Calculated properties

## reaction intermediate of PtF₆ + SiH₂I₂ → PtF₅I + SiH₂FI (ligand exchange, gas phase), triplet, whose only reacting bonds are the old Pt-F and the new Si-F
ωB97X-D3(BJ) results
Si-F distance (bond that the reaction forms): 1.69 Å
Si-F Mayer bond order (bond that the reaction forms): 0.80

## HfO₂ (hafnia) (space group Pca2₁), Sc-Si pair (Sc_Hf–Si_Hf), charge -1, C1 symmetry, local vibrational mode: the highest of 2
HSE06 at r²SCAN's lattice results
remark: its lab check passed, but had no case like this; the structure may be metastable in r2SCAN
harmonic wavenumber: 862 cm-1

## reaction CoCp2* → Co(Cp)* + (Cp)* on Co/Si-terminated CoSi(100) precovered with 6.4 Cl per nm², surface cell area 1.56 nm²
RPBE//rev-vdW-DF2 results
remark: any barrier to entering the layer is left out; DFT didn't follow the whole path
energy of the transition state relative to the gas-phase reactant: 1.97 eV

## O dangling bond (backed by one Hf) with added H near the interface of amorphous HfO2 on monolayer WS2, d_int = 2.0 Å (in a-HfO₂, from interface #1)
r²SCAN+rVV10 results
remark: one site in one model; this method missed its lab check
O-H bond length (charge state 0): 0.974 Å
harmonic O-H stretch wavenumber (charge state 0): 3536 cm-1
anharmonic O-H stretch wavenumber (charge state 0): 3273 cm-1
harmonic O-D stretch wavenumber (charge state 0): 2574 cm-1
anharmonic O-D stretch wavenumber (charge state 0): 2436 cm-1

## aqueous [SiO2(C6H5O3)(OH)]²⁻, tetrahedral, singlet, ligand bound by 1 phenolic O; ligand, in any protonation state: maltolate
B3LYP-D4/C-PCM with no outer waters results
highest harmonic wavenumber: 3814 cm-1

## AlN(0001) surface with three F atoms per four surface Al atoms, surface Al atom (bonded to 3 N; 2.1 Å below the adsorbate-free surface's top heavy atom) beside intact adsorbed GaMe3, adsorbed at an areal density of 1.00/nm²
r²SCAN on r²SCAN+rVV10 geometries results
remark: the slab has an unscreened polarization field; at best metastable, as a reacted form is lower; a bond of the surface opens
Bader charge of Al (ground state): 2.38 e
Bader charge of Al (with the core hole, counting its charge): 2.59 e

## gaseous RuOBr4, name: tetrabromooxoruthenium
binary-encounter-Bethe (BEB) theory on G0W0 levels//ωB97X-D3(BJ) results
remark: not checked against measurements
electron-impact ionization rate coefficient (Maxwellian electrons, kT = 2 eV): 7.9e-16 m³/s
electron-impact ionization rate coefficient (Maxwellian electrons, kT = 3 eV): 6.3e-15 m³/s
electron-impact ionization rate coefficient (Maxwellian electrons, kT = 5 eV): 3.9e-14 m³/s
electron-impact ionization rate coefficient (Maxwellian electrons, kT = 10 eV): 1.9e-13 m³/s

## H-passivated Si(110) (one H per top Si) with 6.4 per nm² of supplementary H, recoil ejection of SiH3 from the surface, single 5.11 eV recoil event, entire SiH₃ fragment knocked perpendicularly away from the surface, initially held by 1 Si–Si bond with its Si atom 1.36 Å lower than the highest atom, lateral cell area 1.25 nm², 0 K
r²SCAN molecular dynamics results
largest displacement in the slab (as the SiH3 comes clear): 2.43 Å